Calculated properties

With RPBE ΔSCF on r²SCAN+rVV10 geometries, we obtain for a surface Mo atom (bonded to 10 Mo, and to C and Co of the adsorbate; 0.1 Å above the adsorbate-free surface's top heavy atom; one of 2 alike) beside intact adsorbed CoCp(CO)2 on bare Mo(110) slab (adsorbed at an areal density of 0.89/nm²) (remark: its lab check passed, but had no case like this) a core-level Mo 3d5/2 binding energy (from the Fermi level, calibrated to one measured line) of 227.84 eV and a core-level Mo 3d5/2 binding-energy shift (relative to the substrate's own line) of -0.05 eV.